r2SCAN run on Ga4In3P6As (R3m, rhombohedral), +3% equibiaxial strain in (0001) finished: conduction-band effective mass = 0.10 m_0
HSE06 run on CuAgRb2Te2 (P-6m2, hexagonal) finished: conduction-band effective mass = 0.14 m_0
r2SCAN run on Ga2Ca2O5 (Ima2, orthorhombic), +2% equibiaxial strain in (001) finished: conduction-band effective mass = 0.31 m_0
PBEsol run on ZnAg2Hf2F14 (C2/m, monoclinic), pressure: 7.5 GPa finished: conduction-band effective mass = 1.52 m_0
r2SCAN+D3(BJ) run on germanium disulphide (GeS2) (P42/nmc, tetragonal) finished: conduction-band effective mass = 0.24 m_0
PBEsol run on Ga4CdP4Se (R3m, rhombohedral) finished: conduction-band effective mass = 0.10 m_0
r2SCAN+D3(BJ) run on C7H8Cl2O4 (C2, monoclinic), pressure: 2 GPa (remark: doubtful) finished: conduction-band effective mass = 4.37 m_0
r2SCAN run on As3InS6 (Cmc21, orthorhombic) finished: conduction-band effective mass = 0.35 m_0
SCAN+rVV10 run on Ga2TeSe4 (I4/m), +2% uniaxial strain along [001], other dimensions held finished: conduction-band effective mass = 0.23 m_0
r2SCAN+D3(BJ) run on C20H10N2 (P-1, triclinic), pressure: 4.5 GPa finished: conduction-band effective mass = 1.98 m_0
HSE06 run on Sr3CaO12 (C2), +5.4% shear strain between [010] and [001] finished: conduction-band effective mass = 1.25 m_0
MGGAC run on RuCaSrH6 (F-43m, cubic) finished: conduction-band effective mass = 0.75 m_0